DFT results

formula  case  method  maximum bond angle θ(C-Ru-O) [deg]
gaseous Ru(CO)4(thf)  name: tetracarbonyl(tetrahydrofuran)ruthenium  ωB97X-D3(BJ)  179
gaseous Ru(CO)3(thf)⁺  doublet, cation of: tricarbonyl(tetrahydrofuran)ruthenium  ωB97X-D3(BJ)  180